Computed values

Formula	Symmetry	System	Theory	Result
monoclinic AlAs2Ga	Cm	Cm-ordered, unlike-pair fraction 50%	DFT-PBEsol	D_calc 4.451 g/cm^3; mean nearest-neighbour distance 2.458 Å; unit-cell edge length a 14.91 Å; b 4.016 Å; c 9.577 Å; conventional unit cell angle β 105.8 °
monoclinic MoO9SW	P2/m	-	DFT-PBEsol	D_calc 4.861 g/cm^3; mean nearest-neighbour distance 1.758 Å; unit-cell edge length a 6.827 Å; b 3.722 Å; c 6.833 Å; conventional unit cell angle β 116.3 °
Ag3CdNiSe4	P-43m	spins alternating (111) planes	DFT-PBE	D_calc 5.907 g/cm^3; mean nearest-neighbour distance 2.567 Å
triclinic I5La3Si	P-1	-	DFT-PBEsol	D_calc 5.031 g/cm^3; mean nearest-neighbour distance 2.984 Å; unit-cell edge length a 8.336 Å; b 9.777 Å; c 9.858 Å; mean radius of the first coordination shell around the silicon site 2.186 Å
Cu2GeO2	C2/c	-	DFT-PBE	D_calc 5.760 g/cm^3; mean nearest-neighbour distance 1.913 Å; unit-cell edge length a 7.744 Å; b 8.127 Å; c 5.550 Å; conventional unit cell angle β 130.1 °
monoclinic Ga3NSb2	Cc	-	DFT-PBEsol	D_calc 6.099 g/cm^3; mean nearest-neighbour distance 2.195 Å; unit-cell edge length a 6.771 Å; b 11.88 Å; c 6.613 Å; conventional unit cell angle β 107.2 °
hexagonal Al4LaRh6Y	P6/mmm	-	DFT-PBE	D_calc 7.580 g/cm^3; mean nearest-neighbour distance 2.615 Å; unit-cell edge length a 5.667 Å; c 7.508 Å; avg. NN distance at the Al site (6 neighbors) 2.490 Å
trigonal Co2NiSi6	P-3m1	-	DFT-PBE	D_calc 4.924 g/cm^3; mean nearest-neighbour distance 2.303 Å; unit-cell edge length a 3.805 Å; c 9.280 Å; avg. NN distance at the Ni site (8 neighbors) 2.349 Å
hexagonal CSn	P63mc	-	DFT-PBEsol	D_calc 6.811 g/cm^3; mean nearest-neighbour distance 2.179 Å; unit-cell edge length a 3.558 Å; c 23.25 Å; avg. NN distance at the Sn site (4 neighbors) 2.179 Å
tetragonal Bi3In4Sb	P4mm	-	DFT-PBE	D_calc 8.169 g/cm^3; mean nearest-neighbour distance 3.118 Å
cubic Ge6Ni7Ti4	Im-3m	-	DFT-PBEsol	D_calc 7.776 g/cm^3; mean nearest-neighbour distance 2.454 Å; unit-cell edge length a 7.625 Å; mean radius of the first coordination shell around the nickel site 2.386 Å
orthorhombic Al2LuO6Y	Imm2	-	DFT-PBE	D_calc 6.660 g/cm^3; mean nearest-neighbour distance 1.968 Å; unit-cell edge length a 5.238 Å; b 7.505 Å; c 5.250 Å; avg. NN distance at the Lu site (12 neighbors) 2.651 Å
trigonal S3SeVW	P3m1	-	PBE+D3(BJ)	D_calc 6.460 g/cm^3; mean nearest-neighbour distance 2.406 Å; unit-cell edge length a 3.176 Å; c 24.13 Å; avg. NN distance at the V site (6 neighbors) 2.402 Å
orthorhombic N3Nb2Ta	Cmcm	Cmcm-ordered, unlike-pair fraction 33%	DFT-PBE	D_calc 10.55 g/cm^3; mean nearest-neighbour distance 2.205 Å; unit-cell edge length a 2.977 Å; b 15.48 Å; c 5.584 Å
cubic InPb	Pm-3m	-	DFT-PBE	D_calc 9.043 g/cm^3; mean nearest-neighbour distance 3.374 Å; unit-cell edge length a 3.896 Å; avg. NN distance at the In site (8 neighbors) 3.374 Å
CoNi3Si4	R3	-	DFT-PBE	D_calc 6.389 g/cm^3; mean nearest-neighbour distance 2.352 Å; unit-cell edge length a 6.362 Å; c 7.727 Å; avg. NN distance at the Co site (13 neighbors) 2.569 Å